DFT results

PBE predicts that SrMg4Al in P-6m2 has a density of states N(E) averaged over approximately EF ± 0.4 eV of 0.408 states/eV per atom.